When the (11-20) surface of Ba6Pd2Zn (P-31m, no. 162) (3.9 Å thin film) is calculated with HSE06 (remark: doubtful: it includes the strain energy of another functional's geometry), the surface energy is 0.42 J/m².
We ran HSE06 on a film with its surfaces parallel to the (110) planes of Cs2RbScF6 (approximately 13 Å thick, indexed in the ordered unit cell, with H on the outermost F sites) and found that its theoretical band-gap energy is 4.02 eV.
We ran HSEsol on SrSnS3 (R-3, no. 148) and found that its theoretical minimum direct band gap is 2.701 eV.
We ran PET-MAD-S 1.6 (machine-learned potential) on Y3CuSnSeS6 (P1, no. 1) (pair arrangement: intermediate) and found that its defect–defect interaction energy (negative if attractive) is -0.023 eV.
We ran HISS on the (100) surface of Zr4ZnIn (C2/m, no. 12) (14.6 Å thin film) (remark: doubtful: it includes the strain energy of another functional's geometry) and found that its surface energy is 2.38 J/m².
We ran r²SCAN+rVV10 on the (001) surface of strontium hexafluorogermanate (Fm-3m, no. 225) (12.6 Å thin film) and found that its surface energy is 0.36 J/m².
We ran SevenNet-0 (machine-learned potential) on a neutral P-on-In antisite defect (next to 4 As) in In2Al5P2As5 (Cm, no. 8) (42-atom host supercell, chemical potentials taken from the elemental phases) and found that its formation energy E_f is 0.94 eV.
We ran PBEsol+DMFT on Sb substituting for Mo in D019 MoCo3 (1-in-6 replacement) and found that its largest local d moment surviving at long times in the paramagnet is 0.275 μ_B and its highest instantaneous on-site magnetic moment of the d electrons is 1.779 μ_B.
When Ca substituting for Nb in layered lithium niobite (1-in-8 replacement) is calculated with PBEsol (remark: doubtful: the moment doesn't fit the electron count, so bands are partly filled on this k-mesh), the theoretical largest gap near EF is 0.782 eV and the theoretical E_LUMO − E_HOMO is 0.000 eV.
We ran LDA on the (110) surface of Zr2VN2 (C2/m, no. 12) (4.1 Å thin film) and found that its near-Fermi-level density of states (DOS, window half-width ≈ 0.2 eV) is 0.673 states/eV per atom.
When W substituting for Ta (15-fold site) in Ta7Ir6 (R-3m, no. 166) (1-in-28 replacement) is calculated with HSE06, the substitutional energy is 1.12 eV.
We ran HSE06 on the (001) surface of TiV3 (Cmcm, no. 63) (4.2 Å thin film) (remark: doubtful: it includes the strain energy of another functional's geometry) and found that its surface energy is 2.11 J/m².